Computed values

r²SCAN run on Ra2Sr2SiGe (P-4m2) finished: V/N = 42 Å³ per atom